zinc-blende GaSb [F-43m], N on Sb's site, neutral, 1e20 defects/cm³
functional: r²SCAN + T-matrix and Boltzmann transport
remark: this method missed its lab check
average inverse phonon lifetime due to defects at 0.5 THz: 0.048 ns⁻¹
average inverse phonon lifetime due to defects at 1 THz: 1.1 ns⁻¹
average inverse phonon lifetime due to defects at 1.5 THz: 19 ns⁻¹
average inverse phonon lifetime due to defects at 2 THz: 100 ns⁻¹
average inverse phonon lifetime due to defects at 3 THz: 59 ns⁻¹

monolayer MoS2, with one top S in 16 missing, reaction TiCl4 → TiCl3* + Cl* (dissociative adsorption), 1.40 nm² cell
functional: rev-vdW-DF2//r²SCAN+rVV10
remark: not checked against measurements
binding energy before reaction (negative if bound): -0.45 eV
reaction energy at the most stable site found, from separated reactants to product: 0.35 eV

Si0.5Ge0.5(100)-(2×1), with one H on each dimer atom, etch step (*GeH)(*Si)2SiH + H2O2(g) → (*GeH)(*Si)SiH(OH) + *Si(OH) (H2O2 breaking the Si-Si back bond), at the Si that starts bonded to H at 1.49, Si at 2.35, Si at 2.36 and Ge at 2.46 Å, whose 2.36 Å bond breaks, 1.22 nm² cell
functional: r²SCAN+rVV10
remark: one random arrangement of the alloy
ΔE_ZPE for forming the product from the separated reactants: 0.05 eV

silicon (100) surface (2×1) whose dimers each carry one hydrogen atom and one OH group, with all the groups on the same side of the row, Cl atom (bonded to In; one of 3 alike) of intact adsorbed InCl3, coverage 0.85 per nm²
functional: HSE06 ΔSCF on r²SCAN+rVV10 geometries
remark: its lab check passed, but had no case like this; the surface is metastable, as it has a lower form; less sure, as electrons probably drifted into a level that the hole pulls down
Cl 2p3/2 core-level binding energy (CLBE, from the surface's pre-adsorption vacuum level, aligned to one measured peak): 203.74 eV

amorphous In-Zn oxide (In:Zn = 1:3), O atom (bonded to 1 In and 3 Zn; 3.68 Å from the defect) at interstitial H (charge +1; as a hydroxyl; nearest metals Zn at 2.2 Å, Zn at 2.3 Å, Zn at 2.5 Å, Zn at 2.7 Å and Zn at 2.7 Å)
functional: DFT (r2SCAN)
remark: not checked against measurements; a learned potential made the glass; without the cell's charged background, about 0.2 eV higher per unit of positive charge; with the core hole its sign may differ
initial-state oxygen 1s core-electron binding energy minus its mean value in the film without defects: -0.16 eV
ΔE_B(O 1s, initial state) with respect to the same site in the defect-free cell: 0.08 eV

tantalum boride TaB₂ [P6/mmm], indium on the boron site
functional: PBEsol on r²SCAN geometries
remark: not checked against measurements
solution energy of In relative to bulk In and bulk B: 8.12 eV

SiH3CH3 adsorbed on Ru/Si-terminated CsCl-type RuSi(110) precovered with 3.1 PF3 per nm², 0.97 nm² cell
functional: rev-vdW-DF2
remark: it may split as it lands
shortest adsorbate-to-substrate Si–Ru bond distance: 2.43 Å
shortest bond from adsorbate Si to surface Si: 2.93 Å
shortest adsorbate-to-substrate H–Ru bond distance: 1.67 Å
d_C–H of the adsorbed species: 1.10 Å
d_C–Si of the adsorbed species: 1.88 Å
maximum Si–H bond distance in the adsorbate: 1.85 Å

4H-SiC [P6₃mc], pair made of sulfur on the carbon site and vanadium on the silicon site, 4H polytype, charge +2, spin 1/2, on the quasi-cubic site of C and the quasi-cubic site of Si, about Cs symmetry, nucleus: V with 4 C at 1.88 to 2.33 Å, 1 S at 2.38 Å and 1 Si at 2.61 Å, part of the defect and with the most spin
functional: r²SCAN on HSE06 geometries
spin density integrated over the atom's Voronoi cell: 0.931 electrons

a regular Ga-O bond near the interface of amorphous SiO2 on β-Ga2O3(-201), 0.0 Å into the β-Ga2O3 from interface 1, total charge 0, reaction: Ga-O + HCl → Ga-Cl + H-O
functional: RPBE
remark: one path at one site in one model; the bonds that change differ from those named; not checked against measurements
barrier for the forward reaction: 1.44 eV
E_a,rev: 1.64 eV
reaction energy, ΔE: -0.20 eV

gaseous IrCp(CO), name: carbonyl(cyclopentadienyl)iridium
functional: G0W0@ωB97X-D3(BJ)//ωB97X-D3(BJ)
remark: not checked against measurements; a ground state's spin is unsure
E_B of occupied level 13 (numbered from the HOMO, degenerate levels grouped): 14.1 eV
E_B of occupied level 14 (numbered from the HOMO, degenerate levels grouped): 14.4 eV
E_B of occupied level 15 (numbered from the HOMO, degenerate levels grouped): 14.6 eV
E_B of occupied level 16 (numbered from the HOMO, degenerate levels grouped): 15.1 eV
E_B of occupied level 17 (numbered from the HOMO, degenerate levels grouped): 15.9 eV
E_B of occupied level 18 (numbered from the HOMO, degenerate levels grouped): 18.1 eV

GeO₂ (amorphous), one N2 molecule, at one cell's bottleneck, in a ring of 7 Ge and 7 O atoms, centred 2.2 Å from the nearest atom of the undisturbed glass, closest contact N to O 2.55 Å, at the transition state
functional: r²SCAN+rVV10
remark: a learned potential made the glass
rigid-host harmonic ω_max of the guest: 2470 1/cm
2nd highest harmonic frequency from the guest-only partial Hessian: 260 1/cm
ω_harm of the guest (3rd highest mode, fixed host): 240 1/cm
guest harm. vib. freq. (4th highest, glass fixed): 180 1/cm
guest harm. vib. freq. (5th highest, glass fixed): 130 1/cm

c-BAs, platinum on the boron site, with the pure elements as reservoirs
functional: rev-vdW-DF2 with HSE06 band edges
remark: not checked against measurements
formation energy (E_F = E_g/2): 2.94 eV
most stable charge state with the Fermi level at midgap: 0.00 e

CuAu-I ordered InGaAs₂ [P4̄m2], pair made of tin on the indium site and an indium vacancy, an ordered alloy, in its lowest form at each charge
functional: hybrid DFT (HSE06)
remark: it may have changed its form; not checked against measurements
Fermi level above E_V at which the stable charge state changes between -1 and -2, with +2% biaxial strain in the (001) plane: 0.462 eV

bare β-Ga2O3(010), band of the antisymmetric C-H stretch of CH3 bonded to N (mixed with the C-H stretch of CH3 bonded to Si; the lower in wavenumber of 2 such; 2 modes per cell) at the reacting site after the step SiMe3(NMe2) → SiMe3* + NMe2*, 1.4 nm² cell
functional: rev-vdW-DF2
remark: not checked against measurements; the product may have lower forms
surface-normal component of the infrared intensity per cell: 18 km/mol

the reaction Ru(acac)3* → Ru(acac)2* + acac* on Ru(10-15) precovered with 4.1 CH3 per nm², 1.69 nm² cell, acac: acetylacetonate
functional: r²SCAN+rVV10//rev-vdW-DF2
remark: the same calculation in rev-vdW-DF2 missed its lab check on clean surfaces' barriers
reaction barrier measured from the adsorbed reactant: 0.20 eV
ΔE_a,app (covered − clean), with gas-phase reference states: 2.10 eV

Y adatom on Ag(111)
functional: r²SCAN+rVV10
nearest-neighbour distance to Ag at the saddle point for the most facile hop: 2.73 Å
saddle-point height over the outermost atom of the clean surface, lowest-energy hopping path: 2.09 Å
q_Bader(TS), lowest-barrier hop: 1.39 e
absolute value of the Hirshfeld-projected spin moment on the adatom, easiest-hop TS: 0.00 μ_B

clean (110) surface of molybdenum, S atom (bonded to 4 Mo of the surface) of reacted SF4 (split into S (on Mo) and 4 × F (on Mo)), coverage 0.89 per nm²
functional: RPBE ΔSCF on r²SCAN+rVV10 geometries
remark: not checked against measurements; other products may be lower
E_B(S 2p3/2) + Φ(adsorbate-free surface) − E_B(S 2p3/2 of S bonded to 4 F in gas-phase SF₄): -10.87 eV

hydroxylated (1̄11) face of monoclinic-phase ZrO₂ bearing 4.5 bridging OH groups per square nanometer, B atom (bonded to 3 Cl, and to O of the surface) of intact adsorbed BCl3, coverage 0.75 per nm²
functional: r²SCAN ΔSCF on r²SCAN+rVV10 geometries
remark: not checked against measurements; a bond of the surface opens
ΔE_B(B 1s) relative to B bound to 3 Cl in BCl₃(g): -2.00 eV
ΔBE_initial(B 1s) vs. B bonded to 3 Cl in BCl₃(g): -0.56 eV
B 1s core-level shift minus its initial-state part, relative to B bonded to 3 Cl in gas-phase BCl₃: -1.44 eV

HfSiO4 [I41/amd], F on O's site next to Y on Hf's site, charge +1, spin 1/2, about Cs symmetry, nucleus: Y with 7 O at 2.16 to 2.45 Å and 1 F at 2.30 Å, part of the defect, 2.45 Å from the atom with the most spin
functional: DD-PBE0 on HSE06 geometries
remark: the isotropic part lacks core polarization
⁸⁹Y isotropic hyperfine coupling constant: 3.02 MHz
A_dip(⁸⁹Y) (A∥ = A_iso + 2A_dip): 0.06 MHz

gaseous Al(tBu)3, name: tris(tert-butyl)aluminium
functional: G0W0@ωB97X-D3(BJ)//ωB97X-D3(BJ)
remark: not checked against measurements
E_B of occupied level 8 (numbered from the HOMO, degenerate levels grouped): 14.7 eV
E_B of occupied level 9 (numbered from the HOMO, degenerate levels grouped): 15.0 eV
E_B of occupied level 10 (numbered from the HOMO, degenerate levels grouped): 15.4 eV
E_B of occupied level 11 (numbered from the HOMO, degenerate levels grouped): 16.1 eV
E_B of occupied level 12 (numbered from the HOMO, degenerate levels grouped): 17.7 eV
E_B of occupied level 13 (numbered from the HOMO, degenerate levels grouped): 18.1 eV

Cu [Fm3̄m], brittle cleavage along a (111) sheet of Ag solutes occupying Cu lattice sites, 6.03 Ag per nm² or 1 per 3 primitive cells of the plane, neutral cell, cut between atomic planes 2.06 Å apart, with Ag in the crystal before cleaving
functional: DFT (r2SCAN)
Bader charge on Ag: -0.18 e
minimum Ag-Cu distance: 2.527 Å
expansion perpendicular to the sheet: 0.21 Å

clean (110) surface of tungsten, surface W atom (bonded to 10 W, and to O of the adsorbate; 0.1 Å above the adsorbate-free surface's top heavy atom; one of 2 alike) beside intact adsorbed butanal, coverage 0.88 per nm²
functional: r²SCAN+rVV10
minimum W–W bond length: 2.71 Å
maximum bond distance r_max(W–W): 3.20 Å
interatomic distance of the W-O bond (substrate to adsorbate): 2.26 Å

TS of the ligand exchange TiF₄(g) + BBr₃(g) → TiBrF₃(g) + BBr₂F(g), singlet path
functional: ωB97X-D3(BJ)
length of the forming B–F bond: 1.96 Å
Mayer bond order of the forming B-F bond: 0.29

rock-salt Al₀.₆₇Sc₀.₃₃N co-doped with 4.17 at.% Ca and 4.17 at.% Hf (cation basis), stress-free, one quasi-random Al28Sc16Hf2Ca2N48 cell
functional: HSE06 on r²SCAN+rVV10 geometries
remark: not checked against measurements
VBO vs. wurtzite phase, anion-site alignment: 1.07 eV
ΔCBM vs. wurtzite, anion alignment: -0.95 eV

(111) face of bare gold, ordered monolayer of the thiol C11H22S (R-SH → RS* + ½ H2, R = undec-10-enyl), 5.49 molecules per nm², 2 per cell
functional: rev-vdW-DF2
remark: without the metal adatoms that real thiolates bind; without the herringbone reconstruction
number of gauche defects in the tails: 0 per cell
average number of molecule–surface bonds: 2 per molecule
mean bonding distance between sulfur in the molecule and gold in the surface: 2.52 Å

magnesium zinc selenide MgZnSe₂ [P4̄m2], potassium in an interstitial position, an ordered alloy
functional: r²SCAN+rVV10
remark: the guest may have taken a host atom's site; this charge state isn't settled
potassium Bader net charge at a total defect charge of -1: 0.74 e

the reaction H2O* + O* → 2 OH* on Ir(111) precovered with 9.7 O per nm², 1.03 nm² cell
functional: rev-vdW-DF2
remark: not checked against measurements; the layer rearranges into a higher form than its reference, and a lower one may exist; the search may have missed a lower arrangement of the layer
ΔE_rxn (species adsorbed separately): 0.12 eV

theta-Al2O3 [C2/m], Ga on Al's site next to Mg on Al's site, charge +1, spin 1, on the Al site with 4 O at a mean 1.77 Å and the Al site with 6 O at a mean 1.93 Å, about C1 symmetry, nucleus: Al with 4 O at 1.73 to 1.83 Å, 3.56 Å from the atom with the most spin
functional: DD-PBE0 on HSE06 geometries
²⁷Al quadrupolar coupling constant: 10.8 MHz
spin density integrated over the atom's Voronoi cell: -0.003 electrons

Al diffusion along the coincidence interface of Cu(111) with two sheets of graphene, matched at 12:13 surface cells, rotated by 16.1°, graphene strained by -1.5% and -1.5%
functional: RPBE+D4
remark: the same calculation in r2SCAN missed its lab check; an idealized interface; its electronic state is unsure; its dispersion energy is unsure
segregation energy from the energetically most favorable site in bulk copper (negative if exothermic): -0.07 eV

CaMgSi₂O₆ (amorphous), one H2O molecule, at one cell's lowest site, centred 0.99 Å from the nearest atom of the undisturbed glass, closest contact H to O 1.41 Å
functional: r²SCAN+rVV10
remark: not checked against measurements; a learned potential made the glass; bonds of the glass change; for the intact gas, which may also react with the glass
energy of solution from the gas phase (negative if energetically favourable): -1.28 eV
solution-energy zero-point correction ΔE_ZPE: 0.10 eV

TaN [P-6m2], Y migration by the vacancy mechanism, on Ta's site, paired with a vacancy of Ta
functional: DFT (r2SCAN)
Q_Bader(Y), lowest-energy state: 1.71 e
Y magnetic moment in the lowest-energy configuration: 0 μ_B
defect relaxation volume in the ground state: 1.8 Å^3
shortest Y-N distance in the lowest-energy state: 2.26 Å
shortest Y-Ta distance in the lowest-energy state: 2.87 Å

Si–N bond cleavage in water of the SiON model cluster Si(OSiH₃)(NH₂)₂–NHSiH₃ by F⁻ accompanied by NH₄⁺, 3 further explicit waters, etchant at 1 mol/L, its parts already together, associative path
functional: ωB97M-V/SMD//B3LYP-D4
remark: this method missed its lab check
E_elec(RC) rel. to isolated reactants: -45.2 kJ/mol
TS1 electronic energy relative to the free reactants (Si-F bond forms): -29.7 kJ/mol
electronic energy of adduct IM1 with respect to the separated reactants: -51.6 kJ/mol
electronic energy of TS2 (H transfer) relative to the separated reactants: -19.0 kJ/mol
INT2 (adduct) electronic energy relative to infinitely separated reactants: -52.2 kJ/mol
electronic energy of the silicon–nitrogen bond cleavage transition state (TS3) referenced to the infinitely separated reactants: -38.1 kJ/mol